DFT results

- bare a-Al₂O₃ surface, reacted TiCl4 (split into Cl3Ti (on Al and O) and Cl (on Al)), θ = 0.90 nm⁻²: r2SCAN on r2SCAN+rVV10 geometries (remark: one small patch, and a learned potential made the glass; other products may be lower) vacuum-level shift upon adsorption (vs. the adsorbate-free surface) 0.02 eV